2H-tungsten(IV) telluride by rVV10 -> mean atomic volume 26.6 Å3/atom